Computed values

With rev-vdW-DF2 with spin-orbit coupling, we obtain for R-type (parallel) bilayer GaSe with the stacking sequence AbbA BccB (strain: -2% biaxial, stacking order: bottom → top, anions: uppercase) (remark: not checked against measurements) a theoretical E_gap of 1.79 eV.